First-principles data

r2SCAN+rVV10 run on α-lithium ditellurite finished: valence band DOS mass = 8.0 m_0, effective density of states in the valence band at room temperature = 5.6e+20 cm⁻³, energy separation between the two highest valence bands = 0.00 eV
r2SCAN+rVV10 run on AuFO₂ (space group C222₁, orthorhombic) finished: valence band DOS mass = 2.1 m_0, effective density of states in the valence band at room temperature = 7.6e+19 cm⁻³, energy separation between the two highest valence bands = 0.39 eV
r2SCAN+rVV10 run on I₂LuO₂Sc (space group C2/m, monoclinic) finished: valence band DOS mass = 3.4 m_0, effective density of states in the valence band at room temperature = 1.6e+20 cm⁻³, energy separation between the two highest valence bands = 0.00 eV
r2SCAN+rVV10 run on S₃SeSnZr (space group Pmn2₁, orthorhombic) finished: valence band DOS mass = 3.2 m_0, effective density of states in the valence band at room temperature = 1.4e+20 cm⁻³, energy separation between the two highest valence bands = 0.04 eV
r2SCAN+rVV10 run on Cl₃LaN (space group P-1, triclinic) finished: valence band DOS mass = 14 m_0, effective density of states in the valence band at room temperature = 1.4e+21 cm⁻³, energy separation between the two highest valence bands = 0.00 eV
r2SCAN+rVV10 run on Br₄Tl (space group C2/m, monoclinic) finished: valence band DOS mass = 5.9 m_0, effective density of states in the valence band at room temperature = 3.6e+20 cm⁻³, energy separation between the two highest valence bands = 0.10 eV
r2SCAN+rVV10 run on I₄ScTl (space group C2/m, monoclinic) finished: valence band DOS mass = 0.81 m_0, effective density of states in the valence band at room temperature = 1.8e+19 cm⁻³, energy separation between the two highest valence bands = 0.39 eV
r2SCAN+rVV10 run on Br₂FIn (space group Immm, orthorhombic) finished: valence band DOS mass = 6.1 m_0, effective density of states in the valence band at room temperature = 3.8e+20 cm⁻³, energy separation between the two highest valence bands = 0.06 eV